Simulation summary

[LDA (VWN)] MoPdTe4 (P-3m1), fixed PtMoTe4 cell: density of states within about 0.2 eV of the Fermi energy = 0.642 states/eV per atom